First-principles data

At the DFT (PBEsol) level, HgPdTl2Cl6(100) (C2/m) (slab thickness = 10.3 Å) shows a specific surface energy of 0.10 J/m².

At the r2SCAN meta-GGA level, Al2CuNi3Hf2(11-20) (P3m1) (slab thickness = 6.1 Å) shows a specific surface energy of 2.25 J/m².

At the DFT (PBEsol) level, V2TiC2(010) (Immm) (slab thickness = 8.0 Å) shows a specific surface energy of 2.47 J/m².

According to r²SCAN+D4, the (11-20) surface of MgCd2Hg2Te5 (R3m) (9.2 Å film) (remark: doubtful: it includes the strain energy of another functional's geometry) has a specific surface energy of 0.31 J/m².

According to r²SCAN+D4, lithium chloride(100) (P42/mnm) (slab thickness = 13.1 Å) has a specific surface energy of 0.23 J/m².

According to HISS, Al3InBAs5(11-20) (R3m) (slab thickness = 5.9 Å) (remark: doubtful: it includes the strain energy of another functional's geometry) has a specific surface energy of 0.63 J/m².

According to r2SCAN meta-GGA, the (100) surface of TiMn2Ga5 (I4/mmm) (5.7 Å film) (remark: doubtful) has a specific surface energy of 1.32 J/m².

According to r2SCAN meta-GGA, RhTa4(110) (I4/m) (slab thickness = 5.0 Å) has a specific surface energy of 3.47 J/m².

At the r²SCAN+rVV10 level, ZnMgTe2(110) (I-42d) (slab thickness = 6.7 Å) shows a specific surface energy of 0.46 J/m².

According to AM05, Mn2CrSrF8(100) (Cmmm) (slab thickness = 10.5 Å) (remark: not the ground state; doubtful: it includes the strain energy of another functional's geometry) has a specific surface energy of 0.39 J/m².

According to r2SCAN meta-GGA, HgFr2F2Cl2(100) (I4/mmm) (slab thickness = 9.9 Å) has a specific surface energy of 0.20 J/m².

According to BEEF-vdW, PtRhRu2(110) (P4mm) (slab thickness = 7.6 Å) has a specific surface energy of 2.52 J/m².

According to DFT (PBEsol), Al2CuNi(110) (Fm-3m) (slab thickness = 4.1 Å) has a specific surface energy of 1.49 J/m².

According to DFT (PBEsol), the (10-10) surface of MgZn2O3 (P-3m1) (10.4 Å film) has a specific surface energy of 2.41 J/m².

According to SG4, IrMgO4(001) (P21/c) (slab thickness = 5.0 Å) (remark: doubtful: it includes the strain energy of another functional's geometry) has a specific surface energy of 1.23 J/m².

According to HISS, Bi3AsS3(010) (P21/m) (slab thickness = 8.2 Å) (remark: doubtful: it includes the strain energy of another functional's geometry) has a specific surface energy of 0.24 J/m².

According to EAM (force field), PtZr2Mg(110) (P4mm) (slab thickness = 11.7 Å) has a specific surface energy of 1.42 J/m².

At the HSE06 hybrid DFT level, IrTi3(010) (Immm) (slab thickness = 8.8 Å) (remark: doubtful: it includes the strain energy of another functional's geometry) shows a specific surface energy of 2.27 J/m².

At the r2SCAN meta-GGA level, Ni2PtGe4(10-11) (R-3m) (slab thickness = 9.8 Å) shows a specific surface energy of 1.07 J/m².

At the r2SCAN meta-GGA level, CuAg8(001) (C2/m) (slab thickness = 10.7 Å) shows a specific surface energy of 1.06 J/m².

According to r²SCAN+D3(BJ)-ATM, the (001) surface of Zr2CuSi4 (Cmcm) (9.2 Å film) has a specific surface energy of 2.10 J/m².

According to r²SCAN+SOC, VTiGe(001) (P4/nmm) (slab thickness = 7.0 Å) has a specific surface energy of 1.91 J/m².

At the r2SCAN meta-GGA level, Al3CuRh2(110) (P4/mmm) (slab thickness = 8.3 Å) shows a specific surface energy of 1.78 J/m².

At the DFT (PBEsol) level, Cd2Sr(110) (Imma) (slab thickness = 4.3 Å) shows a specific surface energy of 0.73 J/m².